Calculated properties

With r2SCAN meta-GGA, we obtain for NiCuGa (Cm, #8) a mean atomic volume of 11.8 Å3/atom.
With r2SCAN+U, we obtain for Ag2CuMnF8 (C2) a mean atomic volume of 13.6 Å3/atom.
With r2SCAN meta-GGA, we obtain for Na2PdO2 (Immm, #71) a number of electrons in occupied 4d states per Pd atom of 8.6, a barycentre of the filled part of the Pd 4d band referenced to the valence band edge Ev of -2.46 eV, a number of electrons in occupied 2p states per O atom of 5.1 and a barycentre of the filled part of the O 2p band referenced to the valence band edge Ev of -3.23 eV.
With r2SCAN shifted to the HSE06 gap, we obtain for Zr2TiNi4Sb4 (I-42m, #121) a long-wavelength refractive index of 4.25, an electronic part of the relative permittivity (εel) of 18.1, a real refractive index (589 nm) of 4.65, a birefringence in the long-wavelength limit of 0.044, a birefringence (λ = 589 nm) of 0.088 and a direct absorption edge (α = 1 μm⁻¹) of 1.30 eV.
With r2SCAN meta-GGA, we obtain for YbNi5 (P6/mmm) a reflectivity (450 nm) of 58 %, a reflectivity (550 nm) of 60 %, a reflectivity (633 nm) of 64 % and a reflectivity (650 nm) of 64 %.
Calculations on La5Cu4Zn (P4/mmm) with r2SCAN meta-GGA yield a lightness in the CIE L*a*b* color space of 79, an a* coordinate in CIELAB color space of -2, a b* coordinate in CIELAB colour space of 0.00 and a CIELAB chroma C* of 2.
With r2SCAN+rVV10, we obtain for Sn2Se3 (tin sesquiselenide) (Cc, #9) a second-order elastic constant C44 of 4.5 GPa, a second-order elastic constant C55 of 19.5 GPa, a second-order elastic constant C66 of 8.3 GPa, a second-order elastic constant C15 of -5.4 GPa, a second-order elastic constant C25 of 2.4 GPa and a second-order elastic constant C35 of 2.5 GPa.
Calculations on YbVO3 (P-1) with r2SCAN+U yield a calculated fundamental gap including spin–orbit effects of 0.00 eV.